Calculated properties

GGA-PBEsol gives a Sn<sub>Cd</sub> center (site 2 of 3) in ordered Cd<sub>0.5</sub>Zn<sub>0.5</sub>O in P3m1 (11.1% Sn substitution) a lattice parameter a of 3.375 angstrom, a unit cell dimension c of 16.91 angstrom, an average bond length at the dopant site (4 nearest neighbors) of 2.075 angstrom and a relative change in mean atomic volume of 0.535 %. rev-vdW-DF2 gives Y2HfB6 in R-3m a calculated E<sub>g</sub> of 0.00 eV. GGA-PBE gives an Ag<sub>Pd</sub> center in FePd intermetallic in R-3m (12.5% Ag substitution) a density of states within about 0.4 eV of the Fermi energy of 0.943 states/eV per atom, a spin polarization around the Fermi energy of -67.43 %, a cell spin magnetic moment of 25.19 Bohr magnetons and a highest spin moment of any atom of 2.952 Bohr magnetons. DFT-LDA predicts that a free-standing 2D crystal of ordered GaTe<sub>0.5</sub>Se<sub>0.5</sub> in P6<sub>3</sub>mc (N = 3 layers) (remark: doubtful) has an electron affinity of 5.13 eV. MACE-MPA-0 (machine-learned potential) gives a N<sub>O</sub> center (4-fold site) in yttrium niobium oxide (YNbO<sub>4</sub>) in P2/c (1 out of 16) a substitution energy E<sub>sub</sub> of 4.56 eV. GGA-PBEsol gives the (001) surface plane of PdSn<sub>4</sub> intermetallic in Ccce (9.6 Å slab) a work function Φ of 4.44 eV. rev-vdW-DF2 gives the (010) surface plane of indium gallium nitride (InGa<sub>2</sub>N<sub>3</sub>) in Imm2 (5.0 Å slab) an ionisation energy of 6.04 eV. GGA-PBE predicts that the (110) surface plane of tin germanide (SnGe<sub>5</sub>) in C2/m (hydrogen-terminated film, 7.9 Å thick) has an electron affinity of 3.54 eV. SevenNet-0 (machine-learned potential) gives the (010) surface of PdNiSi2 in Pmn21 (10.7 Å film) a surface energy σ of 1.14 J m⁻². PET-OMat-S (machine-learned potential) predicts that Pt3IrSi4 in Cm has a Debye temperature from elastic wave velocities of 347.1 K. GGA-PBEsol gives an As<sub>P</sub><sup>0</sup> center (site 2 of 5) in Ga<sub>6</sub>P<sub>5</sub>As in P3m1 (36-atom supercell) an average outward relaxation of the first-neighbor shell around the defect of 0.064 angstrom and a largest displacement of a host atom of 0.064 angstrom. PBE+D3(BJ) gives an In<sub>Si</sub> center (site 2 of 2) in 4H-SiC (1 out of 16) (remark: doubtful: it includes the strain energy of another functional's geometry) a substitution energy E<sub>sub</sub> of 4.42 eV.